Computed values

formula & space group & system & lab value & functional & remark & result \\
\hline
rutile MgF$_2$ & P4$_2$/mnm & - & formation enthalpy -1123.4 kJ/mol (298 K) & optB88-vdW & - & formation energy -3.80 eV/atom \\
montebrasite (LiAl(PO$_4$)(OH)) & - & - & refractive index 1.636 (montebrasite, at 589 nm, greatest principal value) & PBE0 & of the electrons alone, at long wavelengths & refractive index 1.61; birefringence 0.0292 \\
tetragonal TlInSe2 & I4/mcm & on the r2SCAN+rVV10 structure & smallest direct gap 1.36 eV (TlSe type, single crystal, forbidden direct transition fit, optical absorption) & B3LYP & - & calculated least direct gap 1.59 eV \\
beta-NaBH$_4$ & P4$_2$/nmc & - & bulk modulus 22.2 GPa (tetragonal) & vdW-DF3-opt2 & - & bulk modulus 22 GPa \\
Cs1 Sb1 Se2 & P2$_1$/c & - & - & BLYP & - & formation energy -0.75 eV/atom \\
Ba1 In2 O4 & P2$_1$/c & - & - & BLYP & - & lattice constant a 10.693 Å; lattice constant b 5.992 Å; lattice constant c 14.884 Å; cell angle β 110.35 degrees \\
Fe1 O1 & Fm$\bar{3}$m & lattice parameters and atomic positions from r2SCAN+U & - & G0W0 from r2SCAN+U & - & calculated least direct gap 2.31 eV \\
yttrium gallium garnet (Y$_3$Ga$_5$O$_{12}$) & - & geometry: r2SCAN & refractive index 1.91 (garnet, at 1060 nm) & r2SCAN with independent particles and HSE06's gap, at long wavelengths & - & refractive index 1.89; birefringence 0.000 \\